Calculated properties

compound  case  functional  remark  result
the 180° domain wall on (100) in polar orthorhombic (Pca21) HfO2  with the tetragonal pattern reversed and the polar layers in register, strained across the polar axis by 0% along a and +3% along b  r²SCAN  not checked against measurements  wall energy 330.7 mJ/m²; barrier for the whole domain wall to move one step, with oxygen crossing the cation plane 29.2 mJ/m²; ΔP across the domain wall (oxygen crossing the cation plane) 140.1 μC/cm²
the 180° domain wall on (010) in polar orthorhombic (Pca21) ZrO2  with the tetragonal pattern reversed and the polar layers in register, which is locally Pbca, strained across the polar axis by 0% along a and +3% along b  r²SCAN  not checked against measurements  wall energy 17.8 mJ/m²; coherent domain-wall motion barrier per step, with O kept in its cation tetrahedron 463.3 mJ/m²; polarization discontinuity across the wall, O retained in its cation tetrahedron 92.8 μC/cm²
180° domain wall on (010) in polar orthorhombic (Pca21) Hf₀.₅Zr₀.₅O₂  with the tetragonal pattern reversed and the polar layers shifted by half a cell, cations ordered in planes that alternate along c, at -1% biaxial strain across the polar axis  HSE06 on r²SCAN+rVV10 geometries  not checked against measurements  wall energy 262.1 mJ/m²; coherent domain-wall motion barrier per step, with O kept in its cation tetrahedron 447.7 mJ/m²
180° domain boundary on (101̄0) in wurtzite GaN  the zigzag inversion boundary IDB*, at -4% biaxial strain across the polar axis  GGA-PBEsol  not checked against measurements  wall energy 396 mJ/m²; Ea for one-step motion of the whole domain wall, per unit area 764.1 mJ/m²; difference in polarization between the domains on either side of the wall 303.2 μC/cm²
the 180° domain wall on (11-20) in wurtzite AlN  the armchair inversion boundary, at +4% biaxial strain across the polar axis  r²SCAN  not checked against measurements  wall energy 230.6 mJ/m²; Ea for one-step motion of the whole domain wall, per unit area 199.7 mJ/m²; difference in polarization between the domains on either side of the wall 232.7 μC/cm²